DFT results

Calculations on Ca2BiAs (space group P4/mmm, no. 123) with r²SCAN+rVV10 yield a Ca–As nearest-neighbor distance of 3.08 Å and a Ca–Bi nearest-neighbor distance of 3.50 Å. Calculations on SrMnGe (space group P4/nmm, no. 129) with DFT-r2SCAN yield a Mn–Ge nearest-neighbor distance of 2.67 Å and a Sr–Ge nearest-neighbor distance of 3.25 Å.